Computed values

film of cubic LaSe(100) on trirutile-type Bi₂MgO₆(100) | r²SCAN+rVV10 with HSE06 band edges (remark: this method failed a lab check: a barrier's change between two metals on one substrate) | electron barrier -1.02 eV | hole barrier 2.08 eV
MgGa₂/AlN(0001̄) metal-semiconductor junction | r²SCAN with HSE06 band edges (remark: this method failed its lab check) | electron barrier 1.65 eV | hole barrier 3.95 eV
Ca₀.₈Al₀.₂O₁.₁ gate dielectric on GaN | r²SCAN with hybrid band edges (remark: a learned potential made the glass; this method failed a lab check: barrier for electrons) | electron barrier 1.402 eV
ScAg/AlGaN₂(0001) metal-semiconductor junction | r²SCAN with HSE06 band edges (remark: this method failed its lab check) | electron barrier 0.86 eV | hole barrier 3.33 eV
YF₃(010) (β-YF3 structure) with a La(111) overlayer | r²SCAN+rVV10 with HSE06 band edges | electron barrier 2.50 eV
TiN(111) ∥ GaN(101̄0) interface | HSE06 hybrid DFT (remark: an idealized interface; the same calculation in r2SCAN failed its lab check on Si and Ge) | electron barrier 0.93 eV | hole barrier 2.27 eV
film of hexagonal Nb₅N₆(101̄2) on γ-Ca₂GeO₄(100) | r²SCAN+rVV10 with HSE06 band edges (remark: this method failed a lab check: a barrier's change between two metals on one substrate) | electron barrier 0.46 eV | hole barrier 5.00 eV
film of tetragonal Ti₅Te₄(100) on monoclinic Ba₂TiO₄(101̄) | r²SCAN+rVV10 with HSE06 band edges (remark: this method failed a lab check: a barrier's change between two metals on one substrate) | electron barrier 2.15 eV | hole barrier 3.62 eV
Lu₀.₆Ga₀.₄O₁.₀₉N₀.₂₇ gate dielectric on SiGe | r²SCAN with hybrid band edges (remark: a learned potential made the glass; this method failed its lab check) | electron barrier 1.302 eV | hole barrier 1.909 eV
HfS₂ monolayer supported on ZrSiS | r²SCAN+rVV10 with HSE06 band edges (remark: this method failed a lab check: a barrier's change between two contacts, against spectra) | electron barrier 0.274 eV | hole barrier 1.779 eV
C(001) (diamond structure) with a Pt₃Sn(111) overlayer | r²SCAN+rVV10 with HSE06 band edges | electron barrier 4.53 eV
Sn-terminated CaSnO₃(010) (orthorhombic perovskite structure) with a Pt(111) overlayer | r²SCAN+rVV10 with HSE06 band edges | electron barrier 1.93 eV
Ta₀.₈La₀.₂O₂.₃ gate dielectric on 4H-SiC | r²SCAN with hybrid band edges (remark: a learned potential made the glass; this method failed a lab check: barrier for electrons) | electron barrier 0.462 eV
ErS/InGaP₂(001) metal-semiconductor junction | r²SCAN with HSE06 band edges (remark: this method failed its lab check; 4f levels left out) | electron barrier 0.88 eV | hole barrier 0.85 eV
PdSi on AlGaN2(10-10) | r²SCAN with HSE06 band edges (remark: this method failed its lab check) | electron barrier 1.57 eV | hole barrier 2.61 eV
film of rhombohedral Y₂C(101̄4) on anti-K2NiF4-type Ca₄Bi₂O(001) | r²SCAN+rVV10 with HSE06 band edges (remark: this method failed a lab check: a barrier's change between two metals on one substrate) | electron barrier 0.19 eV | hole barrier 0.73 eV
Al₀.₅Ta₀.₅O₁.₄₅N₀.₃₆ gate dielectric on InP | r²SCAN with hybrid band edges (remark: a learned potential made the glass; this method failed its lab check) | electron barrier 1.819 eV | hole barrier 1.62 eV
PdCoO2 on 3C-SiC(110) | r²SCAN with HSE06 band edges (remark: this method failed its lab check) | electron barrier -0.07 eV | hole barrier 2.29 eV
MoN on ZnO(0001) | r²SCAN with HSE06 band edges (remark: this method failed its lab check) | electron barrier -0.42 eV | hole barrier 2.92 eV
WN on 6H-SiC(0001) | r²SCAN with HSE06 band edges (remark: this method failed its lab check) | electron barrier 0.58 eV | hole barrier 2.33 eV; vs lab value: WN on SiC (4H): Schottky barrier for electrons = 0.91 eV (n-type, before anneal)
P63/mmc La(0001) on Pnnm FeP2(001) | r²SCAN+rVV10 with HSE06 band edges (remark: this method failed a lab check: a barrier's change between two metals on one substrate) | electron barrier 0.82 eV | hole barrier 0.79 eV
In/InAlP₂(110) metal-semiconductor junction | r²SCAN with HSE06 band edges (remark: this method failed a lab check: a barrier's change between two contacts on one III–V crystal; this method failed a lab check: a barrier's change between two nitrides or other such compounds on Si or Ge) | electron barrier 1.25 eV | hole barrier 0.98 eV
W/Si(110) metal-semiconductor junction | r²SCAN with HSE06 band edges | electron barrier 0.49 eV | hole barrier 0.63 eV; vs lab value: W on Si: Schottky barrier for electrons = 0.66 eV (n-type, approximate typical value), Schottky barrier for holes = 0.45 eV (p-type)
Al₀.₅Ba₀.₅O₀.₇₆N₀.₃₃ gate dielectric on GaN | r²SCAN with hybrid band edges (remark: a learned potential made the glass; this method failed a lab check: barrier for electrons) | electron barrier 1.021 eV